DFT results

An In atom (bonded to 5 O; 2.80 Å from the defect) at interstitial H (charge -1; as a hydroxyl; nearest metals Ga at 2.5 Å, Zn at 2.7 Å, In at 2.8 Å, In at 3.1 Å and In at 3.1 Å) in low-density amorphous InGaZnO4 (4.75 g/cm³) was studied in LAK on r²SCAN geometries (remark: such values missed their lab check, which had only other elements; a learned potential made the glass; metals trap two of the electrons, and in HSE06 such forms are almost never as stable as charge +1; includes a lasting rearrangement of the glass), where its QCC C_Q for In-115 equals -367 MHz.